Calculated properties

The reaction Ge2H6(g) → Ge2H5* + H* (dissociative adsorption) at the two atoms of one dimer (bare Si and bare Si) on otherwise Cl-terminated Si(001)-(2×1) (2.36 nm² surface cell) was studied in transition-state theory on HSE06-D3(BJ)//r²SCAN+rVV10 with a ωB97M-V cluster correction (remark: r2SCAN+rVV10 missed its lab check on barriers), where its log10(k/s⁻¹) from the adsorbed state at 800 °C equals 11.0 and its log10(k/s⁻¹) from the adsorbed state at 1000 °C equals 11.3.

The reaction SiHCl3(g) → SiHCl2* + Cl* (dissociative adsorption; SiHCl2 goes to the Ge atom and Cl to the Si atom) at the two atoms of one dimer (bare Si and bare Ge) on otherwise H-terminated Si(001)-(2×1) (surface cell area 2.36 nm²) was studied in transition-state theory on HSE06-D3(BJ)//r²SCAN+rVV10 (remark: r2SCAN+rVV10 missed its lab check on barriers), where its log10(k/s⁻¹) from the adsorbed state at 800 °C equals 10.7 and its log10(k/s⁻¹) from the adsorbed state at 1000 °C equals 10.8.

The reaction O-MoCl4* + iPrOH → O-MoCl3(OiPr)* + HCl (co-reactant's ligand exchange; following O-H* + MoCl5 → O-MoCl4* + HCl; the grafted Mo is bonded to one O of the surface) on SiO$_2$(101) surface (α-cristobalite) bearing 4.9 OH/nm² as single silanols (surface cell area 1.63 nm²) was studied in transition-state theory on HSE06-D3(BJ)//r²SCAN+rVV10 with a CCSD(T) cluster correction (remark: r2SCAN+rVV10 missed its lab check on barriers; the products lie above the transition state), where its log10(k/s⁻¹) from the adsorbed state at 100 °C equals 1.8, its log10(k/s⁻¹) from the adsorbed state at 200 °C equals 4.0, its log10(k/s⁻¹) from the adsorbed state at 300 °C equals 5.5 and its log10(k/s⁻¹) from the adsorbed state at 400 °C equals 6.5.